crystal, symmetry, theory, result
Ti5Au2C3, R-3m, r²SCAN, electron occupation of the 3d subshell per titanium atom 2.8; occupied Ti 3d band center relative to the Fermi level -2.56 eV; electron occupation of the 5d subshell per gold atom 9.6; occupied Au 5d band center relative to the Fermi level -4.74 eV; electron occupation of the 2p subshell per carbon atom 3.4; occupied C 2p band center relative to the Fermi level -3.38 eV
Mn2Ni9Ge, P4/mmm, r²SCAN, electron occupation of the 3d subshell per manganese atom 5.7; occupied Mn 3d band center relative to the Fermi level -2.62 eV; electron occupation of the 3d subshell per nickel atom 8.8; occupied Ni 3d band center relative to the Fermi level -2.17 eV; electron occupation of the 4s subshell per germanium atom 1.5; occupied Ge 4s band center relative to the Fermi level -9.90 eV
YZnIn, Imm2, r²SCAN, electron occupation of the 4d subshell per yttrium atom 2.3; occupied Y 4d band center relative to the Fermi level -2.13 eV; electron occupation of the 3d subshell per zinc atom 9.9; occupied Zn 3d band center relative to the Fermi level -7.55 eV; electron occupation of the 5s subshell per indium atom 1.2; occupied In 5s band center relative to the Fermi level -6.19 eV
Ti4CoNiP2, Pm, r²SCAN, electron occupation of the 3d subshell per titanium atom 3.0; occupied Ti 3d band center relative to the Fermi level -1.92 eV; electron occupation of the 3d subshell per cobalt atom 7.9; occupied Co 3d band center relative to the Fermi level -2.07 eV; electron occupation of the 3d subshell per nickel atom 8.8; occupied Ni 3d band center relative to the Fermi level -2.60 eV